Simulation summary

* La2Si2Te [R-3m], at the lattice parameters of La2Ge2Te: GGA-PBEsol basal-plane resistivity due to electron-phonon scattering at 300 K 37.53 micro-ohm cm, ρc (phonon-limited, 300 K) 381.0 micro-ohm cm, λ 0.675, average distance an electron travels between collisions at 300 K 4.224 nm
* ordered Hf0.75Zr0.25C [I4/mmm]: GGA-PBEsol basal-plane resistivity due to electron-phonon scattering at 300 K 14.97 micro-ohm cm, ρc (phonon-limited, 300 K) 14.60 micro-ohm cm, λ 0.177, average distance an electron travels between collisions at 300 K 22.62 nm
* Nb2TiC2 [R-3m]: r²SCAN basal-plane resistivity due to electron-phonon scattering at 300 K 18.69 micro-ohm cm, ρc (phonon-limited, 300 K) 22.36 micro-ohm cm, λ 0.224, average distance an electron travels between collisions at 300 K 13.03 nm
* AlCuNiZr [P-3m1]: r²SCAN basal-plane resistivity due to electron-phonon scattering at 300 K 23.54 micro-ohm cm, ρc (phonon-limited, 300 K) 55.77 micro-ohm cm, λ 0.288, average distance an electron travels between collisions at 300 K 6.155 nm
* AlZnCuCa [R3m]: r²SCAN basal-plane resistivity due to electron-phonon scattering at 300 K 9.284 micro-ohm cm, ρc (phonon-limited, 300 K) 37.22 micro-ohm cm, λ 0.396, average distance an electron travels between collisions at 300 K 11.63 nm
* PtCaSi3 [I4mm]: r²SCAN basal-plane resistivity due to electron-phonon scattering at 300 K 21.88 micro-ohm cm, ρc (phonon-limited, 300 K) 28.56 micro-ohm cm, λ 0.517, average distance an electron travels between collisions at 300 K 7.756 nm
* Nb3Si2 [P4/mbm]: r²SCAN basal-plane resistivity due to electron-phonon scattering at 300 K 37.96 micro-ohm cm, ρc (phonon-limited, 300 K) 87.18 micro-ohm cm, λ 0.699, average distance an electron travels between collisions at 300 K 3.092 nm
* Au6In [P4/mmm], on the lattice of Au6Ag: GGA-PBEsol basal-plane resistivity due to electron-phonon scattering at 300 K 10.50 micro-ohm cm, ρc (phonon-limited, 300 K) 8.823 micro-ohm cm, λ 0.326, average distance an electron travels between collisions at 300 K 14.00 nm
* AlZnSr4 [P4/mmm]: r²SCAN basal-plane resistivity due to electron-phonon scattering at 300 K 43.99 micro-ohm cm, ρc (phonon-limited, 300 K) 40.07 micro-ohm cm, λ 0.323, average distance an electron travels between collisions at 300 K 6.351 nm
* Al2CuBa [R-3m], at the lattice parameters of BaPtAl2: r²SCAN basal-plane resistivity due to electron-phonon scattering at 300 K 26.59 micro-ohm cm, ρc (phonon-limited, 300 K) 69.43 micro-ohm cm, λ 0.708, average distance an electron travels between collisions at 300 K 5.789 nm
* Rh3TiY2 [P4/mmm]: r²SCAN basal-plane resistivity due to electron-phonon scattering at 300 K 27.78 micro-ohm cm, ρc (phonon-limited, 300 K) 27.18 micro-ohm cm, λ 0.386, average distance an electron travels between collisions at 300 K 6.066 nm
* Al2Ni [P-62m], at the lattice parameters of IrAl2: GGA-PBEsol basal-plane resistivity due to electron-phonon scattering at 300 K 22.09 micro-ohm cm, ρc (phonon-limited, 300 K) 25.70 micro-ohm cm, λ 0.497, average distance an electron travels between collisions at 300 K 7.276 nm